compound, symmetry, case, functional, remark, result
Σ3(441)/(225)[1-10] asymmetric tilt GB in bcc Ta, -, -, PBEsol + SOC + Landauer transport, the same calculation in r2SCAN missed its lab check; may include another fault beside the boundary; a lower structure may exist; may depend on the cell's size, area-normalized resistance 1.11 fΩ m²; mean electron reflection probability for incidence from the (441) grain 66.0 %; mean electron reflection probability for incidence from the (225) grain 66.4 %; Landauer conductance divided by cross-sectional area 0.5958 ×10¹⁵ S/m²
monoclinic HfO2, P21/c, "Y on Hf's site next to interstitial H, net spin 1 μB at charge +1 and 0 μB at charge 0", HISS, such values missed their lab check, vertical emission energy for radiative electron capture at charge state +1 4.28 eV
polar orthorhombic (Pca21) Hf0.5Zr0.5O2 with Y on 12.5% of the cation sites and Mo on 6.25% of the cation sites, -, "stress-free, one quasi-random Hf13Zr13Y4Mo2O64 cell", r2SCAN+rVV10, -, average Bader charge of Y 2.25 e; average Bader charge of Hf 2.73 e; average Bader charge of Zr 2.68 e; average Bader charge of Mo 2.84 e; average Bader charge of O -1.33 e
polar orthorhombic (Pca21) Hf0.5Zr0.5O2 with Si on 3.12% of the cation sites and Ce on 3.12% of the cation sites, -, "stress-free, one quasi-random Hf15Zr15SiCeO64 cell", DFT (r2SCAN), not checked against measurements, BH 207 GPa; polycrystalline shear modulus in the Hill approximation 105 GPa
amorphous In-Ga-Zn-O (In:Ga:Zn = 1:4:1), -, "O atom (bonded to 1 In and 2 Ga at 1.81 to 2.38 Å), defect-free, quenched sample 8", DFT (r2SCAN), such values missed their lab check; a learned potential made the glass, C_Q (e²qQ/h) of ¹⁷O 4.26 MHz; EFG tensor asymmetry 0.86
a-Ga-Zn-O (cation ratio Ga:Zn = 1:2), -, "O atom (neighbours Zn at 1.93 Å (which has 4 O), Zn at 1.97 Å (4 O), Zn at 2.14 Å (5 O), Zn at 2.24 Å (4 O); 2.74 Å from the defect) at interstitial H (charge -1; as H on metal; nearest metals Zn at 1.6 Å, Zn at 1.7 Å, Zn at 2.3 Å, Zn at 2.5 Å and Ga at 2.9 Å)", HSE06 on r2SCAN geometries, "such values missed their lab check; a learned potential made the glass; usually not the lowest form at this charge; the sign means little, as η is near 1", C_Q (e²qQ/h) of ¹⁷O 2.47 MHz; EFG tensor asymmetry 0.88
a-In-Zn-O (cation ratio In:Zn = 2:1), -, "In atom (bonded to 6 O; 2.95 Å from the defect) at an O vacancy holding one H (charge +1; as H on metal; the missing O was bonded to 4 In; nearest metals In at 1.9 Å, In at 2.1 Å, In at 2.4 Å, In at 2.6 Å and In at 3.3 Å)", HSE06 on r2SCAN geometries, "such values missed their lab check, which had only other elements; a learned potential made the glass", ¹¹⁵In NMR quadrupolar coupling parameter C_Q 220 MHz
the transition state of the gas-phase oxidative addition Cu(acac) + CH3CH2I → Cu(C2H5)(acac)I, -, singlet path; acac: acetylacetonate, ωB97X-D3(BJ), -, length of the breaking C–I bond 2.42 Å; Mayer bond order of the breaking C–I bond 0.65; r(Cu–C) for the bond being formed 2.16 Å; Mayer bond order (MBO) of the Cu–C bond being formed 0.41; r(Cu–I) for the bond being formed 2.43 Å; Mayer bond order (MBO) of the Cu–I bond being formed 0.66
clean Ge(111)-2×2 with adatoms, -, "reaction SbH3(g) → SbH2* + H* (dissociative adsorption; SbH2 goes to the Ge adatom and H to the Ge rest atom) at an adatom and the nearest rest atom (bare Ge and bare Ge), 1.66 nm² cell", transition-state theory on r2SCAN+rVV10, this method missed its lab check on barriers; a barrierless path may exist; a lower path may exist, "log₁₀ of the rate of crossing the barrier from the gas, per free site, in s⁻¹, at p = 1 Torr and T = 300 °C 2.3; log₁₀ of the rate of crossing the barrier from the gas, per free site, in s⁻¹, at p = 1 Torr and T = 400 °C 2.3; log₁₀ of the rate of crossing the barrier from the gas, per free site, in s⁻¹, at p = 1 Torr and T = 500 °C 2.3; log10(k/s⁻¹) from the adsorbed state at 300 °C 9.0; log10(k/s⁻¹) from the adsorbed state at 400 °C 9.3; log10(k/s⁻¹) from the adsorbed state at 500 °C 9.6"
"SiO2(101) (α-cristobalite, single SiOH: 4.9 nm⁻²)", -, "surface O atom (bonded to H and Si, and to In of the adsorbate; level with the adsorbate-free surface's top heavy atom) beside the adsorbed product of the step O-InEt2* + O3 → O-InEt(OOOEt)* (earlier: InEt3 binds at O-H and loses Et as C2H6), coverage 0.61 per nm²", HSE06 ΔSCF on r2SCAN+rVV10 geometries, "its lab check passed, but had no case like this; the product may have lower forms", "O 1s core ionization energy (relative to the vacuum level of the surface with no adsorbate, calibrated using one experimental peak) 539.29 eV; ΔBE(O 1s) vs. the substrate peak 1.34 eV"
reaction Ir(C2H4)2(acac)* → Ir(C2H4)2* + acac* on Ir(111) precovered with 23.0 B per nm², -, "1.61 nm² cell, acac: acetylacetonate", r2SCAN+rVV10//rev-vdW-DF2, "the same calculation in rev-vdW-DF2 missed its lab check on clean surfaces' barriers; the layer has a lower arrangement that the search missed; the barrier may be too high, as the path starts above the reactants' lowest state; the search may have missed a lower arrangement of the layer; the saddle is mainly another motion than the bond's breaking", activation energy from the adsorbed reactant 0.62 eV; transition-state energy referenced to the vapor-phase reactant -2.32 eV
a free-standing (0001) film of 6 cation layers cut from wurtzite (P63mc) AlN, -, "2×2 cell, with 4 × (F⁻ added on the positive face and H⁺ added on the negative face) per 33 Å² cell", r2SCAN+rVV10, "not checked against measurements; unsure, as the film's gap is nearly or fully closed in r2SCAN+rVV10; includes the effect of the field from its faces' net charge; the bare film is only metastable", "HF adsorption energy per pair of charges placed on the faces, relative to the clean slab (negative if exothermic) -3.988 eV"
a-In-Zn-O (cation ratio In:Zn = 1:5), -, "Zn atom (bonded to 4 O at 1.92 to 2.07 Å) (the higher in coupling of 2 such), defect-free, quenched sample 6", HSE06 on r2SCAN geometries, such values missed their lab check; a learned potential made the glass, ⁶⁷Zn NMR quadrupolar coupling parameter C_Q 25.9 MHz
"Ta(CH3O)4(NH2)* → Ta(CH3O)4* + NH2* on TaN(10-11) (ε phase, N-term.)", -, -, harmonic transition-state theory on rev-vdW-DF2, this method missed its lab check on barriers; a bond is so stretched that an adsorbate may be little more than its pieces, log10 k_fwd (s⁻¹) at 200 °C 6.8; log10 k_fwd (s⁻¹) at 300 °C 7.9; log10 k_fwd (s⁻¹) at 400 °C 8.8
bond scission of adsorbed Ni(CO)4 that gives Ni(CO)3* and CO* on the Al-terminated (10-11) surface of Ni2Al3, -, -, harmonic transition-state theory on r2SCAN+rVV10//rev-vdW-DF2, the same calculation in rev-vdW-DF2 missed its lab check on barriers; a bond is so stretched that an adsorbate may be little more than its pieces, "log10 of the reverse rate constant in s⁻¹ at 300 °C, per site at unit coverages 2.6"
amorphous ZrO2 network, -, "reaction Zr-O + H2S → Zr-SH + H-O of one molecule with one Zr-O bond, at one 2.18 Å bond picked as typical, with the attacked Zr bonded to 7 O, and the leaving O to 3 Zr at angles of 102° and 103° to the bond", PBE0-D3(BJ) on r2SCAN+rVV10 geometries, not checked against measurements; a learned potential made the glass; other bonds change too; the search is unsure in glasses with a metal, energy of the pre-reaction complex relative to the gas-phase molecule and the bare glass 3.28 eV